Simulation summary

ThAlGa$_3$BaN$_6$ in P1, #1 by PBEsol → ρ$_{calc}$ 6.86 g cm⁻³
K3Lu(AsO4)2 in P-3m1 by r²SCAN+rVV10 → ρ$_{calc}$ 4.44 g cm⁻³, formation energy ΔE$_{cp}$ relative to the most competing phases 9 meV atom⁻¹, crystal binding energy relative to isolated atoms 4.85 eV/atom
NbHf$_6$N$_7$ in R$\bar{3}$, #148 by r²SCAN → ρ$_{calc}$ 13.02 g cm⁻³, formation energy ΔE$_{cp}$ relative to the most competing phases 42 meV atom⁻¹, crystal binding energy relative to isolated atoms 7.37 eV/atom, total DOS at the Fermi energy 0.31 per eV per atom
V$_4$FeS$_8$ in F$\bar{4}$3m, #216 by r²SCAN → ρ$_{calc}$ 3.67 g cm⁻³, crystal binding energy relative to isolated atoms 4.67 eV/atom, total DOS at the Fermi energy 0.323 per eV per atom
rock-salt NbC in Fm-3m by r²SCAN → ρ$_{calc}$ 7.74 g cm⁻³, formation energy ΔE$_{cp}$ relative to the most competing phases 8 meV atom⁻¹, crystal binding energy relative to isolated atoms 7.65 eV/atom, total DOS at the Fermi energy 0.35 per eV per atom [experimental value: density = 7.85 g/cm³ (face-centred cubic), cohesive energy = 8.145 eV per atom (NaCl-type)]
TaOBr2 in C2/m by r²SCAN+D4 → ρ$_{calc}$ 6.42 g cm⁻³
TaGeAs in C2/m, #12 by r²SCAN → ρ$_{calc}$ 9.93 g cm⁻³, formation energy ΔE$_{cp}$ relative to the most competing phases 135 meV atom⁻¹, crystal binding energy relative to isolated atoms 5.19 eV/atom, total DOS at the Fermi energy 0.28 per eV per atom
V$_4$TaC$_5$ in I4/m, #87 by r²SCAN → ρ$_{calc}$ 7.83 g cm⁻³, formation energy ΔE$_{cp}$ relative to the most competing phases 88 meV atom⁻¹, crystal binding energy relative to isolated atoms 7.01 eV/atom, total DOS at the Fermi energy 0.54 per eV per atom
RuBa$_4$O$_6$ in R$\bar{3}$c, #167 by r²SCAN → ρ$_{calc}$ 6.47 g cm⁻³, formation energy ΔE$_{cp}$ relative to the most competing phases 2 meV atom⁻¹, crystal binding energy relative to isolated atoms 5.33 eV/atom
CuInSiTe4 in I-4 by r²SCAN → ρ$_{calc}$ 5.53 g cm⁻³, formation energy ΔE$_{cp}$ relative to the most competing phases 16 meV atom⁻¹, crystal binding energy relative to isolated atoms 3.10 eV/atom
ZnW$_2$Nb$_2$Ti$_2$ in I4/mmm, #139 by r²SCAN → ρ$_{calc}$ 10.36 g cm⁻³, formation energy ΔE$_{cp}$ relative to the most competing phases 16 meV atom⁻¹, crystal binding energy relative to isolated atoms 5.76 eV/atom, total DOS at the Fermi energy 0.90 per eV per atom
LiIr2Ga2Sn in P63/mmc by r²SCAN → ρ$_{calc}$ 11.43 g cm⁻³, formation energy ΔE$_{cp}$ relative to the most competing phases 44 meV atom⁻¹, crystal binding energy relative to isolated atoms 4.56 eV/atom, total DOS at the Fermi energy 0.38 per eV per atom
ReMo$_2$ in P$\bar{3}$m1, #164 by r²SCAN+rVV10 → ρ$_{calc}$ 13.74 g cm⁻³, formation energy ΔE$_{cp}$ relative to the most competing phases 44 meV atom⁻¹, crystal binding energy relative to isolated atoms 6.63 eV/atom, total DOS at the Fermi energy 0.82 per eV per atom
ScRbO$_2$ in P6$_3$/mmc, #194 by r²SCAN → ρ$_{calc}$ 4.61 g cm⁻³, formation energy ΔE$_{cp}$ relative to the most competing phases -27 meV atom⁻¹, crystal binding energy relative to isolated atoms 5.55 eV/atom
BaGe2PN5 in P212121 by r²SCAN+rVV10 → ρ$_{calc}$ 5.35 g cm⁻³, formation energy ΔE$_{cp}$ relative to the most competing phases 10 meV atom⁻¹, crystal binding energy relative to isolated atoms 4.92 eV/atom
Sn$_4$Pt$_4$Hf$_3$Lu in P$\bar{4}$3m, #215 by r²SCAN → ρ$_{calc}$ 12.51 g cm⁻³, formation energy ΔE$_{cp}$ relative to the most competing phases 9 meV atom⁻¹, crystal binding energy relative to isolated atoms 6.02 eV/atom, total DOS at the Fermi energy 0.41 per eV per atom